DFT results

Co1 Ni2 Si6 (space group Immm)
functional: LDA
DOS within ~0.2 eV of EF: 0.151 states/eV per atom

vanadium disulfide (VS₂) (space group P3̄m1), 2D sheet, 1 layer
functional: LDA
DOS within ~0.2 eV of EF: 0.770 states/eV per atom

Al2 Ti1, (010) slab, about 12 Å thick, with Ir for the outermost Al
functional: PBE
DOS within ~0.2 eV of EF: 0.708 states/eV per atom

IrNiSi2 (space group Pmn21), (100) surface, 3.5 Å film
functional: LDA
DOS within ~0.2 eV of EF: 0.715 states/eV per atom

palladium (Pd), (110) slab, 8.2 Å film
functional: LDA (VWN)
remark: doubtful: the average over energy may be far from the value at the Fermi level itself, and can even change the other way
DOS within ~0.2 eV of EF: 2.319 states/eV per atom

chromium gallium carbide MAX phase (space group P6₃/mmc), (101̄0) slab, 7.4 Å film
functional: r²SCAN
DOS within ~0.2 eV of EF: 0.587 states/eV per atom
spin polarization near EF: 11.83 %
maximum local spin moment: 2.281 μB

Ba2Bi3 (space group Immm)
functional: revPBE+D3(BJ)
DOS within ~0.2 eV of EF: 0.433 states/eV per atom

Hf1 N3 Ti2 (space group I4/mmm), (110) slab, 6.5 Å film
functional: AM05
DOS within ~0.2 eV of EF: 0.354 states/eV per atom

Th2Al (space group I4/mcm)
functional: LDA
DOS within ~0.2 eV of EF: 1.005 states/eV per atom

Ga1 Ge1 Mn1 (space group P4/nmm), (100) slab, 9.9 Å film
functional: PBE
DOS within ~0.2 eV of EF: 0.458 states/eV per atom
maximum local spin moment: 2.664 μB

ordered Hf₀.₅Zr₀.₅ (space group P6̄m2)
functional: PBE
DOS within ~0.2 eV of EF: 0.910 states/eV per atom
avg. Fermi velocity vF: 3.101 10⁵ m/s

Ge1 Si1 W1, (010) slab, about 8 Å thick ({001} on the underlying tetragonal axes), with Pd for the outermost Ge
functional: PBE
DOS within ~0.2 eV of EF: 0.592 states/eV per atom

RuNiSi4, (101) film, about 13 Å thick ({111} on the underlying cubic axes), with Ge for the outermost Si
functional: r²SCAN
DOS within ~0.2 eV of EF: 0.272 states/eV per atom

WMoGeSi3 (space group Amm2), (010) surface, 6.8 Å film
functional: r²SCAN
DOS within ~0.2 eV of EF: 0.608 states/eV per atom

Mo1 N2 V1 (space group P6̄m2), (112̄0) slab, 5.6 Å film
functional: optB88-vdW
DOS within ~0.2 eV of EF: 0.613 states/eV per atom

P1 Pd3 (space group Pnma), (010) slab, 3.7 Å film
functional: PBE
DOS within ~0.2 eV of EF: 0.784 states/eV per atom